Computed values

[HSE] wurtzite AlN (P63mc), Mg on Al's site next to Mg on Al's site, charge +1, spin 3/2, about C1 symmetry, nucleus: Al with 4 N at 1.87 to 1.90 Å, 3.75 Å from the atom with the most spin (remark: the isotropic part lacks core polarization): isotropic ²⁷Al hyperfine coupling a = -9.73 MHz, axial ²⁷Al hyperfine coupling b (A∥ = a + 2b) = 0.41 MHz